Calculated properties

## Cs2LiRhF6 [P-3m1]
PBEsol results
frequency of the lowest Γ-point optical mode (negative values denote imaginary frequencies): 37.50 cm⁻¹

## W4SO7 [R3, rhombohedral]
PET-OMat-S (machine-learned potential) results
frequency of the lowest Γ-point optical mode (negative values denote imaginary frequencies): 110.0 cm⁻¹

## Cu9InSn2 [P-6m2, hexagonal]
PET-OMat-S (machine-learned potential) results
frequency of the lowest Γ-point optical mode (negative values denote imaginary frequencies): 27.46 cm⁻¹

## YRh2GaSn [P4/nmm]
MACE-MPA-0 (machine-learned potential) results
frequency of the lowest Γ-point optical mode (negative values denote imaginary frequencies): -60.35 cm⁻¹

## W2IrPtNi2 [P4mm]
PET-OMat-S (machine-learned potential) results
frequency of the lowest Γ-point optical mode (negative values denote imaginary frequencies): 72.09 cm⁻¹

## NbCo8 [I4/mmm, tetragonal]
SevenNet-l3i5 (machine-learned potential) results
frequency of the lowest Γ-point optical mode (negative values denote imaginary frequencies): 115.1 cm⁻¹

## LuAu2 [P6/mmm, hexagonal], +3.6% [0001] uniaxial strain
PET-OMat-S (machine-learned potential) results
frequency of the lowest Γ-point optical mode (negative values denote imaginary frequencies): 38.20 cm⁻¹

## HfZrSi2 [P4/mmm, tetragonal], ε = +3% along [100], all other strain components zero
SevenNet-l3i5 (machine-learned potential) results
frequency of the lowest Γ-point optical mode (negative values denote imaginary frequencies): 79.83 cm⁻¹